Crystal & Symmetry & System & expt. & Functional & Remark & Static relative permittivity \\
\hline
AlHKSb & R3m, #160 & (0001) biaxial strain, ε = +2% & - & PBEsol+D4 & - & 10.3 \\
AlInSe$_{2}$ & Pnma, #62 & - & - & PBEsol & doubtful & 22.1 \\
NaSr2AcTe2Se2 & P2/m & +3% uniaxial strain along [010], other dimensions held & - & PBEsol & doubtful & 16.0 \\
C$_{2}$ClFLa$_{2}$N$_{4}$ & Pm, #6 & - & - & PBEsol & - & 14.0 \\
CdK$_{2}$Rb$_{2}$Sb$_{2}$ & R$\bar{3}$m, #166 & - & - & PBEsol & doubtful & 8.9 \\
GaO & Imm2 & +1% uniaxial strain along [010] & - & r2SCAN & - & 7.7 \\
CaGa$_{2}$N$_{4}$Zn$_{2}$ & Cm, #8 & - & - & PBEsol & doubtful & 21.4 \\
BiNa$_{2}$Te$_{4}$Y & P2/m, #10 & - & - & r2SCAN & - & 24.5 \\
Ba2LaTaO6 & R-3 & - & Ba(La0.5Ta0.5)O3 (alloy): static permittivity = 27.1 (ceramic, at 8.7 GHz) & PBEsol & - & 51.3 \\
β-gallium oxide & C2/m, #12 & (010) biaxial strain, ε = +1.5% & unstrained Ga2O3 (C2/m): static permittivity = 10.2 (approximate value) & PBEsol & - & 12.1 \\
HgK$_{2}$Se$_{4}$Si & I$\bar{4}$2m, #121 & [001] axis strained uniaxially by +1.2% & - & PBEsol & - & 11.3 \\
MgS$_{3}$Si & R$\bar{3}$, #148 & - & - & r²SCAN+D3(BJ)-ATM & - & 13.2 \\
Ba$_{2}$O$_{6}$SbSc & Fm$\bar{3}$m, #225 & (001)-plane biaxial strain: +2.25%, cell clamped out of plane & unstrained Ba2O6SbSc (tetragonal): static permittivity = 24.3 (at 1 MHz) & N12 & - & 29.6 \\
CdMg$_{2}$Se$_{4}$Zn & Cm, #8 & (010)-plane biaxial strain: +3%, cell clamped out of plane & - & PBEsol & doubtful & 9.6 \\
BrClH$_{4}$O$_{2}$Sr & Cm, #8 & - & - & r2SCAN & - & 4.8 \\
O$_{4}$Sc$_{2}$Zn & R3m, #160 & - & - & r²SCAN+D3(BJ)-ATM & - & 19.0 \\
zinc-blende strontium oxide & - & - & SrO (cubic, Fm-3m): static permittivity = 13.3 & r²SCAN+D3(BJ) & - & 6.7 \\
orthorhombic calcium metagermanate perovskite & - & - & static permittivity = 25 (perovskite, approximate, decompressed high-pressure phase, infrared reflectivity) & PBEsol & - & 19.3 \\
Al$_{2}$MgO$_{6}$Si & R$\bar{3}$, #148 & - & - & PBEsol & - & 9.9 \\
In2Al3N5 & R3m & at 20 GPa & - & r²SCAN+D4 & - & 8.7 \\
Cd$_{2}$O$_{6}$SbY & R3, #146 & - & - & r2SCAN & - & 15.3 \\